Computed values

Crystal & Space group & System & Method & Result \\
\hline
Ag6Si & P4/mmm, #123 & - & GGA-PBEsol & N(E) within ~0.2 eV of EF 0.316 states/eV per atom \\
Lu3PBi2 & P-3m1 & -2.25% biaxial strain in the (0001) plane & r²SCAN & N(E) within ~0.2 eV of EF 0.211 states/eV per atom; ΔE vs. the undeformed cell 10.85 meV per atom; mean biaxial stress (tension positive) -2.614 GPa \\
TiRu4Al3 & P4/mmm, #123 & - & GGA-PBEsol & N(E) within ~0.2 eV of EF 0.734 states/eV per atom \\
Ag3BiSe4 & I-42m & - & GGA-PBEsol & N(E) within ~0.2 eV of EF 0.570 states/eV per atom; ΔE relative to Pc -23.64 meV per atom \\